Q: What does r2SCAN meta-GGA give for La3YSc4S12 in Pm, #6?
A: The lowest optical phonon at the zone centre (negative if imaginary) is 49.07 cm⁻¹, the mean electronic relative permittivity is 7.162 and the long-wavelength refractive index (mean over directions) is 2.676.

Task: estimate the PET-OMat-S (machine-learned potential) result for Ti3Zn2Ga in P4/mmm, #123 ((001) plane strained biaxially by -1.5%).
Answer: lowest optical phonon at the zone centre (negative if imaginary) 100.8 cm⁻¹

Q: What does MACE-MPA-0 (machine-learned potential) give for Sr2InBiO6 in C2/m, #12?
A: The lowest optical phonon at the zone centre (negative if imaginary) is 60.19 cm⁻¹.

Task: estimate the DFT (PBEsol) result for GaAl2As2Sb in I-4m2, #119 (under 1.5 GPa pressure).
Answer: lowest optical phonon at the zone centre (negative if imaginary) 61.16 cm⁻¹, mean lattice thermal conductivity at 300 K 26.36 W/(m K), lattice thermal conductivity across the c axis at 300 K 28.84 W/(m K) and mean lattice thermal conductivity at 300 K with a single isotope of each element 26.70 W/(m K)

Q: What does DFT (PBEsol) give for HgMg5S3Se3 in P3m1, #156?
A: The lowest optical phonon at the zone centre (negative if imaginary) is 22.44 cm⁻¹.

Task: estimate the DFT (PBEsol) result for chalcopyrite AgAlS2 in I-42d (+2% uniaxial strain along [001], other dimensions held).
Answer: lowest optical phonon at the zone centre (negative if imaginary) 39.28 cm⁻¹, mean electronic relative permittivity 6.121, long-wavelength refractive index (mean over directions) 2.474 and birefringence (extraordinary less ordinary index) -0.051
Measurements on unstrained AgAlS2 (chalcopyrite, I-42d) find a refractive index of 2.3.

Q: What does DFT (PBEsol) give for In2Ga2PSb3 in Cm (at 4.5 GPa)?
A: The lowest optical phonon at the zone centre (negative if imaginary) is 26.84 cm⁻¹.

Q: What does DFT (PBEsol) give for Pb4Ta2O9 in P6_3/m, #176?
A: The lowest optical phonon at the zone centre (negative if imaginary) is -38.80 cm⁻¹, the mean electronic relative permittivity is 5.955, the long-wavelength refractive index (mean over directions) is 2.440 and the birefringence (extraordinary less ordinary index) is -0.301.

Q: What does DFT (PBEsol) give for MgBe2SeS2 in Cc, #9 (under uniaxial strain of +2.4% in the [001] direction)?
A: The lowest optical phonon at the zone centre (negative if imaginary) is 87.91 cm⁻¹.

Task: estimate the DFT (PBEsol) result for Zr2Zn3Si in Pmm2, #25 (with the lattice vectors of Zr2Zn3Ga).
Answer: lowest optical phonon at the zone centre (negative if imaginary) 92.87 cm⁻¹

Task: estimate the DFT (PBEsol) result for BaPdSiGe2 in I4mm (+2% biaxial strain in the (100) plane).
Answer: lowest optical phonon at the zone centre (negative if imaginary) 103.3 cm⁻¹

Task: estimate the PET-OMat-S (machine-learned potential) result for ordered MnIn0.5Ga0.5 in P4/mmm, #123 (with the lattice vectors of Ti2InGa).
Answer: lowest optical phonon at the zone centre (negative if imaginary) 70.96 cm⁻¹

Task: estimate the vdW-DF3-opt2 result for ordered In2Sb0.5P0.5Bi in I-4, #82 ((001) plane strained biaxially by +3%).
Answer: lowest optical phonon at the zone centre (negative if imaginary) 29.48 cm⁻¹

Task: estimate the r2SCAN meta-GGA result for AuAsTe4 in C2/m, #12 (under 6 GPa pressure).
Answer: lowest optical phonon at the zone centre (negative if imaginary) 54.66 cm⁻¹

Task: estimate the DFT (PBEsol) result for BaSr3Ni4Si4 in I4mm (at 1 GPa).
Answer: lowest optical phonon at the zone centre (negative if imaginary) 79.90 cm⁻¹

Q: What does r2SCAN meta-GGA give for HfGeO4 in Cmmm, #65 ((001) plane strained biaxially by +1%)?
A: The lowest optical phonon at the zone centre (negative if imaginary) is 146.2 cm⁻¹.